Calculated properties

pristine (-111) facet of m-ZrO₂, N atom (bonded to 2 C and Zr; one of 2 alike) of intact adsorbed Zr(NMe2)4, at a coverage of 0.75/nm² | r²SCAN ΔSCF on r²SCAN+rVV10 geometries (remark: its lab check passed, but had no case like this; at best metastable, as a reacted form is lower) | core-level N 1s binding energy (from the vacuum level of the adsorbate-free surface, calibrated to one measured line): 402.30 eV
monoclinic HfO₂(001) hydroxylated to 7.6 bridged OH groups/nm², N atom (bonded to 2 H and N, and to Hf of the surface; donating an H bond to O) of intact adsorbed N2H4, at a coverage of 0.95/nm² | r²SCAN ΔSCF on r²SCAN+rVV10 geometries (remark: its lab check passed, but had no case like this) | core-level N 1s binding energy (from the vacuum level of the adsorbate-free surface, calibrated to one measured line): 405.74 eV
adsorbate-free cubic-phase TaN(100) with structural distortion, N atom (bonded to N, and to Ta of the surface) of intact adsorbed N2, at a coverage of 0.65/nm² | RPBE ΔSCF on r²SCAN+rVV10 geometries (remark: its lab check passed, but had no case like this; the thin slab distorts; the surface is metastable, as it has a lower form; the slab is probably too thin, so it may be 0.4 eV off) | core-level N 1s binding energy (from the Fermi level, calibrated to one measured line): 397.94 eV | core-level N 1s binding-energy shift (relative to the substrate's own line): -0.51 eV
TiN(111), with a full layer of NH in the places of the next N, N atom (in C4H12NSi; bonded to 2 C and Si) of the adsorbed product of the step N-H* + SiH2(NEt2)2 → N-SiH2(NEt2)* + HNEt2, coverage 1.08 per nm² | r²SCAN ΔSCF on r²SCAN+rVV10 geometries (remark: its lab check passed, but had no case like this; an idealized termination; the product may have lower forms; the hole is probably overscreened in this small cell) | core-level N 1s binding energy (from the Fermi level, calibrated to one measured line): 399.39 eV | core-level N 1s binding-energy shift (relative to the substrate's own line): 2.17 eV | final-state (screening) part of the N 1s shift (relative to the substrate's own line): 2.15 eV
Cl/Si₀.₅Ge₀.₅(100)-(2×1) with two Cl per dimer, one on each atom, N atom (in H8NSi3; bonded to 3 Si) of reacted trisilylamine (split into ClH8NSi3 (with Cl from the slab, with no bond to the surface) and H (on Ge)), at a coverage of 0.82/nm² | PBEsol ΔSCF on r²SCAN+rVV10 geometries (remark: its lab check passed, but had no case like this; one random arrangement of the alloy; other products may be lower) | core-level N 1s binding energy (from the vacuum level of the adsorbate-free surface, calibrated to one measured line): 403.33 eV
β-Si₃N₄(0001) (6.0 OH/nm², 6.0 NH/nm²), N atom (in C8H25N4Zr; bonded to 2 C and Zr; accepting an H bond from O; one of 3 alike) of reacted Zr(NMe2)4 (turned into C8H25N4Zr (with H from the slab, on O)), at a coverage of 0.67/nm² | PBEsol ΔSCF on r²SCAN+rVV10 geometries (remark: its lab check passed, but had no case like this; the surface is metastable, as it has a lower form; other products may be lower) | core-level N 1s binding energy (from the vacuum level of the adsorbate-free surface, calibrated to one measured line): 403.50 eV | core-level N 1s binding-energy shift (relative to the substrate's own line): 0.59 eV
bare AlN(10-10), N atom (in C2H6N; bonded to 2 C, and to Al of the surface) of reacted HfCp(NMe2)3 (split into C9H17HfN2 (on Al and N) and C2H6N (on Al)), coverage 0.59 per nm² | r²SCAN ΔSCF on r²SCAN+rVV10 geometries (remark: its lab check passed, but had no case like this; other products may be lower) | core-level N 1s binding energy (from the vacuum level of the adsorbate-free surface, calibrated to one measured line): 402.27 eV | core-level N 1s binding-energy shift (relative to the substrate's own line): 1.16 eV | initial-state part of the N 1s shift (relative to the substrate's own line): 0.45 eV | final-state (screening) part of the N 1s shift (relative to the substrate's own line): 0.71 eV
amorphous Al₂O₃ with 7.2 OH groups/nm², N atom (in C16H41N4Ta; bonded to H, 2 C and Ta) of reacted Ta(NtBu)(NEt2)3 (turned into C16H41N4Ta (with H2 from the slab, on O)), at a coverage of 0.45/nm² | HSE06 ΔSCF on r²SCAN+rVV10 geometries (remark: its lab check passed, but had no case like this; one small patch, and a learned potential made the glass; the surface is metastable, as it has a lower form; other products may be lower) | core-level N 1s binding energy (from the vacuum level of the adsorbate-free surface, calibrated to one measured line): 405.03 eV